Computed values

- I41/amd TiO₂ (anatase) as a freestanding (101) slab 4 cation layers thick, 2×1 cell, with 2 × (O replaced by 2 F) on each face per 39 Å² cell: LDA on r²SCAN+rVV10 geometries (remark: not checked against measurements; these methods wrongly put other TiO2 phases below rutile) energy relative to the bulk rutile (P42/mnm) phase and free HF and H2O at 0 K -188.2 meV per cation, energy of the parent bulk crystal relative to bulk rutile (P42/mnm) -35.8 meV per cation